Computed values

Crystal, Symmetry, System, Functional, Remark, Density of states within about 0.2 eV of the Fermi level [states/eV per atom]
CuAgTeO, #129, "(1 0 0) facet, 3.8 Å thick", SG4, doubtful, 0.352
Zn6AgAu8, #148, "(0001) facet, 10.6 Å thick", r2SCAN+SOC, -, 0.289
Au2Ba, #141, "(1 0 0) facet, 8.9 Å thick", r2SCAN+SOC, -, 0.435
NiRu4Si5, #12, -, LDA, -, 0.530